{"formula": "S₃SeSnTi", "sg": "No. 156", "case": "neutral sulfur vacancy (site 2 of 6), supercell size: 36 atoms", "xc": "r2SCAN+D3(BJ)", "mean outward displacement of first-shell atoms from the defect site [Å]": 0.010, "max. displacement of host atoms [Å]": 0.677}
{"formula": "Cu₂In₂S₆Si", "sg": "No. 9", "case": "neutral antisite indium on the silicon sublattice, supercell size: 44 atoms", "xc": "r2SCAN meta-GGA", "mean outward displacement of first-shell atoms from the defect site [Å]": 0.215, "max. displacement of host atoms [Å]": 1.042}
{"formula": "Ga₆Ti", "sg": "No. 194", "case": "neutral antisite gallium on the titanium sublattice, supercell size: 28 atoms", "xc": "r2SCAN meta-GGA", "mean outward displacement of first-shell atoms from the defect site [Å]": 0.025, "max. displacement of host atoms [Å]": 0.133}
{"formula": "NiRh₄Si₂", "sg": "No. 166", "case": "neutral rhodium vacancy (5-fold site), supercell size: 28 atoms", "xc": "r2SCAN meta-GGA", "mean outward displacement of first-shell atoms from the defect site [Å]": -0.462, "max. displacement of host atoms [Å]": 2.367}
{"formula": "Mo₃Se₆Te₂W", "sg": "No. 187", "case": "neutral selenium vacancy (site 3 of 3), supercell size: 36 atoms", "xc": "r2SCAN+rVV10", "mean outward displacement of first-shell atoms from the defect site [Å]": 0.016, "max. displacement of host atoms [Å]": 0.111}
{"formula": "LaAuAl", "sg": "Imm2", "case": "neutral La-on-Au antisite, 24-atom cell", "xc": "r2SCAN meta-GGA", "mean outward displacement of first-shell atoms from the defect site [Å]": 0.163, "max. displacement of host atoms [Å]": 0.339}
{"formula": "GeNiPt", "sg": "No. 129", "case": "neutral nickel vacancy, supercell size: 24 atoms", "xc": "DFT (PBEsol)", "mean outward displacement of first-shell atoms from the defect site [Å]": -0.042, "max. displacement of host atoms [Å]": 0.092}
{"formula": "ZrTaIr6", "sg": "P4/mmm", "case": "neutral Zr-on-Ta antisite, 32-atom cell", "xc": "r2SCAN meta-GGA", "mean outward displacement of first-shell atoms from the defect site [Å]": 0.033, "max. displacement of host atoms [Å]": 0.035}